When CuScS₂ [P3m1, #156] is calculated with r²SCAN+rVV10, the magnetic moment is 0.00 μB per atom.